[r2SCAN] Chevrel-phase CeMo6Se8 (R-3, #148): density = 7.07 g/cm3, energy relative to competing phases = -18 meV per atom, atomisation energy per atom = 4.74 eV/atom, density of states at the Fermi energy = 0.52 per eV per atom
[r2SCAN] CoNi3Pt8 (P-3m1, #164): V/N = 14 Å³ per atom
[HSE06] Zr25O30SeS19 (I4): total magnetic moment per atom = 0.0 Bohr magnetons per atom
[r2SCAN] FeB3 (P21/m, #11): density = 5.05 g/cm3, energy relative to competing phases = 54 meV per atom, atomisation energy per atom = 5.89 eV/atom, density of states at the Fermi energy = 0.03 per eV per atom
[PBEsol] NaBa3BiO6 (R-3c, #167): shear modulus = 39 GPa, Young's modulus = 102 GPa
[r2SCAN] LaTiClF6 (P4/nmm): heat of formation = -3.8 eV/atom
[PBEsol] Hf2Zr2WC5 (P63/mmc, #194): shear modulus = 195 GPa, Young's modulus = 471 GPa
[r2SCAN] Fe7Pd3 (P-1, #2): V/N = 13 Å³ per atom
[r2SCAN+rVV10] CsRh48Te8 (P4mm, #99): heat of formation = -0.1 eV/atom
[PBEsol] MoPt2-type WPt2: shear modulus = 157 GPa, Young's modulus = 405 GPa
[r2SCAN+rVV10] sodium arsenide (Na3As) (P6/mmm, #191): density = 1.84 g/cm3, atomisation energy per atom = 2.07 eV/atom [lab value: Na3As (Na3As type, P63/mmc): density 2.37 g/cm³ (X-ray density)]
[HSE06] KNbO2 (P-62m, #189): computed band gap = 1.9 eV